DFT results

## Pb3SrS4 (space group R-3m), uniaxially strained by +0.5% along [1-100]
Hartree-Fock+SOC results
calculated minimum direct band gap: 5.981 eV

## ordered In0.2Al0.8Sb (space group I-4)
hybrid DFT (HSE06) results
calculated minimum direct band gap: 1.860 eV

## GaPSSe3 (space group P1), biaxial ε_∥ = +1.5%, (001) plane
HISS results
calculated minimum direct band gap: 3.369 eV

## VAu3S2Te2 (space group Cmm2)
hybrid DFT (HSE06) results
calculated minimum direct band gap: 1.301 eV